compound  space group  method  result
rhombohedral Hf2Fe3Ge  R-3m  DFT (r2SCAN)  Hf 5d contribution to N(E_F) in states per eV per Hf atom 0.42; Fe 3d contribution to N(E_F) in states per eV per Fe atom 0.36; Ge 4s contribution to N(E_F) in states per eV per Ge atom 0.013; Ge 4p contribution to N(E_F) in states per eV per Ge atom 0.14
La7CoAu2  C2/c  DFT (r2SCAN)  d_NN(La–Co) 2.48 Å; d_NN(La–Au) 3.04 Å
monoclinic Ba2PbUS6  C2/m  r²SCAN+rVV10  mean atomic volume 28 Å^3/atom
Ca5Al2Bi6  Pbam  r²SCAN+rVV10  ratio of bulk to shear moduli (K/G) 1.64; longitudinal speed of sound 3.32 km/s; shear-wave speed c_s 1.92 km/s; Debye velocity 2.14 km/s; characteristic Debye temperature Θ 204 K; minimum lattice contribution to the thermal conductivity 0.41 W m⁻¹ K⁻¹
triclinic C28H40O2  P-1  r²SCAN+rVV10 shifted to the HSE06 gap  RI at 589 nm (vibration direction 43° from a) 1.58; RI at 589 nm (24° from the c axis) 1.71; refractive index n at 34° from [010] (λ = 589 nm) 6.81
rhombohedral BaMoF6  R-3  r²SCAN+U  net magnetic moment μ 0.2 μB per atom
Ta2VMn  P4/mmm  DFT (r2SCAN)  log-log slope of magnetic moment versus volume 8.05; bulk modulus −V(∂P/∂V) 196 GPa
tetragonal germanium tetrafluoride  I4/mmm  r²SCAN+rVV10  average net Bader charge per Ge atom 2.82 e; average net Bader charge per F atom -0.71 e
Ba4InGe3  Pmm2  DFT (r2SCAN)  plasma frequency 1.84 eV; r.m.s. Fermi speed 3.54 ×10⁵ m/s; bulk resistivity × electron mean free path 61.4 ×10⁻¹⁶ Ω m²; minimum plasma frequency 0.48 eV; ω_p,max 2.42 eV; resistivity–mean free path product along the best axis 39.6 ×10⁻¹⁶ Ω m²
orthorhombic RaAg2SiS4  I222  DFT (r2SCAN)  S-site V_zz 9.42 ×10²¹ V/m²; EFG asymmetry (S) 0.91; magnitude of the S quadrupole coupling constant 15.8 MHz; highest pure quadrupole resonance frequency of sulfur 8.93 MHz
cubic La21Mn8C12Sb7  Fm-3m  DFT (r2SCAN)  perceptual lightness L* 69; a* coordinate in CIELAB color space -2; b* (CIELAB color) 1; C*_ab 2
LiYPdGe  F-43m  r²SCAN + spin-orbit coupling  valence-band spin-splitting energy 15 meV; spin-orbit-induced spin splitting in the conduction band 0.00 meV